Calculated properties

| Crystal | System | Functional | Perpendicular height of oxygen measured from the outermost atoms of the clean surface [angstrom] | Shortest O–Pd distance [angstrom] | Distance between O and its nearest O neighbour in the adsorbed layer [angstrom] | QTAIM charge of O [e] |
|---|---|---|---|---|---|---|
| atomic O on the Pd(111) surface | the most weakly bound atom of an adsorbed layer of 5.0 O atoms/nm² (3 per cell), with the others left on the surface, most stable site | rev-vdW-DF2 | 1.17 | 1.99 | 4.79 | -0.64 |